single SnTe sheet adopting the SnS crystal structure, at -2% strain along the zigzag axis with the other axis held, uniform polarization reversal at fixed lattice; r²SCAN (remark: not checked against measurements); barrier to polarisation reversal: 31.10 meV per 4-atom cell
single GeS sheet adopting the SnS crystal structure, uniform polarization reversal at fixed lattice; LDA (remark: not checked against measurements); barrier to polarisation reversal: 73.29 meV per 4-atom cell